| compound | system | theory | result |
|---|---|---|---|
| zinc blende AlN co-doped with 25% Mg and 25% Sn on the cation sites | stress-free, one quasi-random Al24Mg12Sn12N48 cell | r2SCAN+rVV10 | Al effective coordination number 3.9; average length of bonds to Al 1.904 Å; Sn effective coordination number 4.0; average length of bonds to Sn 2.061 Å; Mg effective coordination number 3.9; average length of bonds to Mg 2.061 Å |
| antipolar orthorhombic (Pbca) Hf0.5Zr0.5O2 with Al on 6.25% of the cation sites and P on 6.25% of the cation sites | stress-free, one quasi-random Hf14Zr14Al2P2O64 cell | r2SCAN+rVV10 | Al effective coordination number 4.9; average length of bonds to Al 1.920 Å; Hf effective coordination number 6.6; average length of bonds to Hf 2.126 Å; Zr effective coordination number 6.5; average length of bonds to Zr 2.137 Å |
| zinc blende AlN co-doped with 4.17% Ca and 4.17% Ge on the cation sites | stress-free, one quasi-random Al44Ca2Ge2N48 cell | r2SCAN+rVV10 | Al effective coordination number 4.0; average length of bonds to Al 1.894 Å; Ge effective coordination number 4.0; average length of bonds to Ge 1.880 Å; Ca effective coordination number 4.0; average length of bonds to Ca 2.203 Å |
| layered hexagonal Al0.67Sc0.33N (layers constrained to be planar) co-doped with 2.08% Zn on the cation sublattice and 2.08% O on the anion sublattice | stress-free, one quasi-random Al31Sc16ZnN47O cell | r2SCAN+rVV10 | Al effective coordination number 4.5; average length of bonds to Al 1.974 Å; Sc effective coordination number 4.9; average length of bonds to Sc 2.107 Å; Zn effective coordination number 4.2; average length of bonds to Zn 2.058 Å |